compound & symmetry & system & functional & remark & result \\
\hline
Si0.5Ge0.5(100), with OH on each dimer's Si and H on its Ge, on alternate sides of the row & - & band of the bend of GeH bonded to three Si (2 modes per cell) at the reacting site before the step O-H* + MoO2Cl2 → O-MoO2Cl* + HCl, 1.2 nm² cell & r2SCAN+rVV10 & not checked against measurements; one random arrangement of the alloy & surface-normal component of the infrared intensity per cell 0.9 km/mol \\
RuO4 adsorbed on silicon (100)-(2×1) with one NH2 and one H on every dimer, the NH2 groups lined up on the same side of the row & - & coverage 0.85 per nm², reacted: split into RuO (on Si) and 3 × O (on Si), 3 Ru-O bonds opened & rev-vdW-DF2//r2SCAN+rVV10 & not checked against measurements; other products may be lower & energy of reactive adsorption from the gas phase, negative for exothermic adsorption -7.14 eV \\
tetragonal rutile O2Sn & - & zinc at the tin position neighboring niobium at the tin position, charge 0, spin 1/2, about Cs symmetry, nucleus: O with 2 Sn at 2.14 to 2.17 Å and 1 Zn at 2.27 Å, with the most spin & r2SCAN on HSE06 geometries & - & ¹⁷O quadrupole coupling constant -11.4 MHz; ∫(ρ↑ − ρ↓) dV over the atom's Voronoi cell 0.798 electrons \\
tetragonal SrTiO3 & I4/mcm & Ag on Ti's site, charge -2, spin 1/2, about Ci symmetry, nucleus: O with 1 Ti at 1.76 Å, 1 Ag at 2.24 Å and 3 Sr at 2.50 to 3.01 Å, 2.24 Å from the atom with the most spin, mean of 2 alike & HSE06 hybrid DFT & some of the distortion may be the host's own & Fermi contact hyperfine coupling a_iso of ¹⁷O -3.37 MHz; ¹⁷O anisotropic HFCC A_aniso (A∥ = A_iso + 2A_aniso) -2.24 MHz; ¹⁷O quadrupole coupling constant -0.93 MHz; η 0.83; ∫(ρ↑ − ρ↓) dV over the atom's Voronoi cell 0.008 electrons; spin-up minus spin-down s occupation in the atom's PAW sphere 0.001 electrons \\
α-cristobalite SiO2(101) with 4.9 F per nm² & - & Si atom (bonded to 2 N and 2 C) of intact adsorbed SiMe2(NMe2)2, coverage 0.61 per nm² & HSE06 ΔSCF on r2SCAN+rVV10 geometries & its lab check passed, but had no case like this & Si 2p3/2 core-level binding energy (CLBE, from the surface's pre-adsorption vacuum level, aligned to one measured peak) 107.39 eV; ΔEB(Si 2p3/2) relative to the substrate line -2.45 eV \\
amorphous indium-gallium oxide (1:1 In:Ga) & - & O atom (of those within 4 Å) whose 1s level changes most at interstitial H (charge -1) & LAK on r2SCAN geometries & such values missed their lab check; a learned potential made the glass; some sites include a lasting rearrangement of the glass; most sites probably have a lower form & average absolute ¹⁷O quadrupole coupling constant C_Q for 32 sites 3.88 MHz; min abs(C_Q) of ¹⁷O over 32 sites 1.56 MHz; upper end of the range of ¹⁷O C_Q magnitudes across 32 sites 5.54 MHz; 1σ spread in the magnitude of C_Q(¹⁷O) across 32 sites 1.05 MHz; average of abs(C_Q) for oxygen-17 over the 3 sites where it is bound to 3 Ga 4.58 MHz; mean magnitude of the ¹⁷O quadrupolar coupling constant C_Q over the 7 sites coordinated by 2 In and 1 Ga 3.89 MHz \\
ZrO2:(Al,Ta) in the polar Pca2₁ phase, on 6.25% and 6.25% of cation sites respectively & - & (001) film with εxx = εyy = 0% in the film plane, one Zr28Al2Ta2O64 SQS supercell, homogeneous reversal via space group Pbcm, O atoms traversing the cation planes & r2SCAN+rVV10 & - & transition-state volume per cation 32.71 Å³; calculated VBM–CBM gap (at the transition state) 4.1 eV \\
gaseous Ga(SiH3)2 & - & name: bis(silyl)gallium & G0W0@ωB97X-D3(BJ)//ωB97X-D3(BJ) & not checked against measurements & binding energy of occupied level 1 counted down from the HOMO, degenerate levels counted once 7.2 eV; binding energy of occupied level 2 counted down from the HOMO, degenerate levels counted once 9.1 eV; binding energy of occupied level 3 counted down from the HOMO, degenerate levels counted once 9.5 eV; binding energy of occupied level 4 counted down from the HOMO, degenerate levels counted once 12.5 eV; binding energy of occupied level 5 counted down from the HOMO, degenerate levels counted once 12.9 eV; binding energy of occupied level 6 counted down from the HOMO, degenerate levels counted once 13.6 eV \\
amorphous InGaZnO4 quenched at 270 K/ps & - & In atom (bonded to 5 O; to 6 O without the defect; 2.29 Å from the defect) at an O vacancy with one H 2.3 Å away (charge -1; as H on metal; the missing O was bonded to 2 In and 2 Zn; the metals nearest to the vacant site are Zn at 1.6 Å, In at 1.8 Å, Zn at 1.9 Å, In at 2.3 Å and Ga at 3.4 Å) & LAK on r2SCAN geometries & such values missed their lab check, which had only other elements; a learned potential made the glass; it may ionize in a larger cell; metals trap two of the electrons, and in HSE06 such forms are almost never as stable as charge +1 & ¹¹⁵In nuclear quadrupole coupling constant (C_Q) 239 MHz \\
the first transition state in the aqueous cleavage of the Si-N bond of Si(NH2)2(OH)-NH2 (a cluster model of silicon nitride) by OH⁻ with N(CH3)4⁺ & - & 3 further explicit waters, etchant at 1 mol/L, its parts already together, associative path; at this point: Si-O forms and H transfer & B3LYP-D4/C-PCM & - & d(Si–N) for the bond to the leaving group 1.752 Å; magnitude of the unstable-mode frequency 168 cm^-1; forming Si–O bond distance 2.480 Å; attack angle relative to the bond to the leaving group 78 deg \\
intermediate in the gas-phase ligand-exchange reaction WOF4 + Ga(CH3)3 → WO(CH3)F3 + Ga(CH3)2F & - & 2S+1 = 1, bonds present: old and new, off-path structure & PBE0-D3(BJ)//ωB97X-D3(BJ) & not checked against measurements & 298 K enthalpy referenced to the isolated reactants -29.1 kJ/mol \\
In2O3 (amorphous) & - & reaction In-O + CH3OH → In-OCH3 + H-O of one molecule with one In-O bond, one representative scissile bond (2.16 Å), attacked In centre bound to 6 O, leaving-group O bound to 4 In at 100°, 110° and 127° to the scissile bond & r2SCAN+rVV10 & this method missed its lab check on reaction energies; a learned potential made the glass; other bonds change too; the search is unsure in glasses with a metal; the molecule falls apart with no barrier; includes a lasting rearrangement of the glass & Gibbs energy of reaction ΔrG (25 °C, all partial pressures 1 bar) 3.76 eV; Gibbs energy of reaction ΔrG (400 °C, all partial pressures 1 bar) 4.57 eV; Gibbs energy of reaction ΔrG (900 °C, all partial pressures 1 bar) 5.61 eV \\
a-Ga2O3 & - & O atom (bonded to 3 Ga; to 4 Ga without the defect; 2.06 Å from the defect) at an O vacancy holding one H (charge -1; as H on metal; the missing O was bonded to 3 Ga; nearest metals Ga at 1.9 Å, Ga at 2.0 Å, Ga at 2.2 Å, Ga at 3.0 Å and Ga at 3.2 Å) & HSE06 on r2SCAN geometries & such values missed their lab check; a learned potential made the glass; metals trap two of the electrons & ¹⁷O quadrupole coupling C_Q (eQV_zz/h) 4.91 MHz \\
amorphous Ga-Zn oxide (Ga:Zn = 2:1) & - & Ga atom (bonded to 4 O; 3.05 Å from the defect) at an O vacancy holding two H (charge 0; as two H on metals; the missing O was bonded to 2 Ga and 1 Zn; nearest metals Ga at 1.7 Å, Zn at 1.8 Å, Ga at 2.1 Å, Ga at 3.0 Å and Ga at 3.3 Å) & HSE06 on r2SCAN geometries & such values missed their lab check; a learned potential made the glass & ⁷¹Ga quadrupolar coupling constant C_Q -22.3 MHz \\
CW & P-6m2, #187 & vacancy-assisted yttrium migration, occupying the W lattice site, associated with a missing W atom & RPBE on r2SCAN geometries & the same calculation in r2SCAN missed its lab check; may not be converged with the cell's size & diffusion activation energy at constant vacancy concentration 2.76 eV \\
pristine (-111) facet of m-ZrO2 & - & surface Zr atom (bonded to 6 O, and to F of the adsorbate; 1.4 Å below the adsorbate-free surface's top heavy atom; one of 2 alike) beside intact adsorbed SiF4, coverage 0.75 × 10¹⁴ cm⁻² & r2SCAN+rVV10 & at best metastable, as a reacted form is lower & minimum bond distance r_min(Zr–O) 2.11 Å; maximum bond distance r_max(Zr–O) 2.18 Å; Zr–F bond length to the adsorbate 2.35 Å \\